Computed values

r2SCAN predicts that F at the Σ3 STGB (boundary plane (111), tilt axis [1-10]) in bcc W (interstitial site, solute coverage 2.87 atoms/nm²) (remark: the solute changed the boundary's structure) has a min. F-W interatomic distance, d_min of 2.05 Å, a net Bader charge of the F solute atom of -0.80 e and a Δδn (normal expansion, relative to clean GB) of 0.17 Å.